{"compound": "SrYPt2As2", "space_group": "P63/mmc", "method": "linear response in PBEsol", "EPC constant λ": 0.48}
{"compound": "La2CuSb2", "space_group": "P-4m2", "method": "linear response in PBEsol", "EPC constant λ": 0.23}
{"compound": "Th2PtSi3", "space_group": "Imm2", "method": "linear response in PBEsol", "EPC constant λ": 0.30}
{"compound": "LiAgAl2", "space_group": "P4/mmm", "method": "linear response in PBEsol", "EPC constant λ": 0.37}
{"compound": "LiScIrGa", "space_group": "F-43m", "method": "linear response in PBEsol", "EPC constant λ": 0.55}
{"compound": "LaPtP", "space_group": "I41md", "method": "linear response in PBEsol", "EPC constant λ": 0.49}
{"compound": "RuCuBe2", "space_group": "Fm-3m", "method": "linear response in PBEsol", "EPC constant λ": 0.20}
{"compound": "Sr2RhH6", "space_group": "Fm-3m", "method": "linear response in r2SCAN", "EPC constant λ": 0.20}